Simulation summary

An ordered monolayer of the carboxylic acid C11H5F17O2 (R-COOH → RCOO* + H*, R = 1H,1H,2H,2H-perfluorodecyl, H* on a surface anion) on bare GaN(10-10) (3.04 molecules per nm², 1 per cell) was studied in optB88-vdW on rev-vdW-DF2 geometries (remark: not checked against measurements), where its per-molecule reaction energy ΔEr (from the uncoated surface and gaseous reactant, ΔEr < 0 favorable) equals -4.82 eV.
Within r2SCAN on r2SCAN+rVV10 geometries, a surface O atom (bonded to 2 La, and to Hf of the adsorbate; 0.2 Å below the adsorbate-free surface's top heavy atom) beside the adsorbed product of the step O-Hf(NMe2)3* + H2O → O-Hf(NMe2)2(OH)* + HNMe2 (earlier: Hf(NMe2)4 binds at O-H and loses NMe2 as HNMe2) on hydroxyl-terminated hexagonal La₂O₃(0001) with a surface OH density of 10.0 nm⁻² (surface coverage 0.83 nm⁻²) (remark: one of several forms of this termination; the surface is metastable, as it has a lower form; the product may have lower forms; a little less sure, as it converged slowly) is found to have a Bader charge on core-ionised O, counting the hole's positive charge of -0.80 e.
single Re atom on freestanding 1H-phase WS₂ monolayer with both S atoms removed from each of two neighbouring columns (at the preferred binding site) was studied in r2SCAN+rVV10 (remark: at its deepest site the atom has taken the place of one W, which it pushed off), where its distance of the atom from the monolayer mid-plane equals 0.39 Å, its Bader charge of Re equals 0.08 e, its Hirshfeld magnetic moment of Re equals 0.44 Bohr magnetons, its net magnetic moment (spin) equals 1 Bohr magnetons, its d_min(Re–S) equals 2.33 Å and its d_min(Re–W) equals 2.46 Å.
Within dielectric-dependent r2SCAN hybrid on r2SCAN geometries, P-site N at the 30° In-core Shockley partial in InP (space group F4̄3m) (Burgers vector 1/6⟨112⟩, line along ⟨110⟩, glide plane (111), core structure: glide set, with its core atoms paired along the line, one defect per 16.7 Å of line) (remark: the same calculation in r2SCAN missed its lab check in Si) is found to have an Eb to the dislocation (q = 0, Eb > 0 attractive) of 0.37 eV.
Within r2SCAN ΔSCF on r2SCAN+rVV10 geometries, a surface Zr atom (bonded to 6 O, and to N of the adsorbate; 1.0 Å below the adsorbate-free surface's top heavy atom) beside the adsorbed product of the step O-H* + O-Hf(NEtMe)3* → (O)2Hf(NEtMe)2* + HNEtMe (earlier: Hf(NEtMe)4 binds at O-H and loses NEtMe as HNEtMe) on hydroxylated m-ZrO₂(001) at a bridging OH coverage of 7.5 nm⁻² (surface coverage 0.93 nm⁻²) (remark: its lab check passed, but had no case like this; the product may have lower forms; less sure for a transition metal in a compound) is found to have a XPS chemical shift of Zr 3d5/2 from the substrate component of -0.09 eV, an initial-state component of the Zr 3d5/2 binding energy shift with respect to the substrate line of -0.12 eV and a final-state relaxation term in BE(Zr 3d5/2) − BE(substrate Zr 3d5/2) of 0.03 eV.
A substitutional technetium impurity at the indium site in bixbyite In₂O₃ (space group Ia3̄) (charge state +1, total spin 3/2, In site with CN = 6 (avg. In–O 2.18 Å), point group ≈ S₆) was studied in PBEsol on HSE06 geometries, where its combined contribution of all indium atoms to the net spin magnetisation equals 0.13 electrons, its combined contribution of all oxygen atoms to the net spin magnetisation equals 0.63 electrons and its combined contribution of all technetium atoms to the net spin magnetisation equals 2.24 electrons.
Pt on Si's site next to interstitial F in diamond cubic Si (space group Fd-3m) (net spin 0 μB at charge +1 and 1 μB at charge 0, in a metastable form at charge +1) was studied in HSE06 + one-dimensional multiphonon theory (remark: from an extrapolated curve; other routes probably dominate; such values missed their lab check badly, and real capture can be far faster), where its direct nonradiative multiphonon electron capture cross section at T = 300 K, initial charge state +1 equals 5.1e-20 cm², its direct nonradiative multiphonon electron capture cross section at T = 150 K, initial charge state +1 equals 4.8e-22 cm², its direct nonradiative multiphonon electron capture cross section at T = 450 K, initial charge state +1 equals 8.4e-19 cm², its direct multiphonon rate coefficient for electron capture at T = 300 K into the defect with initial charge q = +1 equals 1.1e-12 cm³/s, its activation energy of the electron capture cross-section near 300 K, charge state +1 equals 0.19 eV and its σp(T = 300 K) for direct multiphonon capture of a hole at a defect of charge 0 equals 2.3e-20 cm².
Within r2SCAN molecular dynamics, the recoil ejection of OH from the surface of 2×1-reconstructed Si₀.₅Ge₀.₅(100) with one H on each dimer atom, modified by adding O at 19.6 per nm² (single trajectory, recoil energy 7.25 eV, whole OH group kicked along the outward surface normal, 1 O–Si bond to the surface, group's O atom 1.43 Å below the topmost atom, 1.22 nm² cell, 0 K) is found to have a mag. moment on the OH (atomic spheres, 6.19 fs) of 0.00 Bohr magnetons, a mag. moment on the OH (atomic spheres, 13.62 fs) of 0.00 Bohr magnetons, a mag. moment on the OH (atomic spheres, 22.49 fs) of 0.00 Bohr magnetons, a mag. moment on the OH (atomic spheres, 35.99 fs) of 0.59 Bohr magnetons, a mag. moment on the OH (atomic spheres, 51.88 fs) of 0.63 Bohr magnetons and a mag. moment on the OH (atomic spheres, 72.88 fs) of 0.67 Bohr magnetons.